Calculated properties

## molybdenum chromium silicide MoCr5Si2 (P-4m2)
r2SCAN meta-GGA results
intraband plasma frequency: 4.26 eV
root-mean-square Fermi velocity: 3.82 ×10⁵ m/s
ρ0 × λ: 10.5 ×10⁻¹⁶ Ω m²
minimum plasma frequency: 4.08 eV
ωp,max: 4.61 eV
resistivity scaling figure of merit ρλ for the best axis: 9.26 ×10⁻¹⁶ Ω m²

## La4Bi2N2Se (C2/m)
r²SCAN+rVV10 results
bulk resistivity times mean free path along the axis where the product is largest: 299 ×10⁻¹⁶ Ω m²

## silver hafnium fluoride Ag2HfF6 (P21/c)
r²SCAN + SOC results
spin splitting ΔEVB: 0.00 meV
spin-splitting parameter α of the valence band: 0.00 eV Å
conduction-electron spin splitting: 0.00 meV
conduction band spin splitting parameter αc: 0.00 eV Å

## MgMnGa2O6 (R3)
r²SCAN+U results
single-crystal elastic constant C15: 0.1 GPa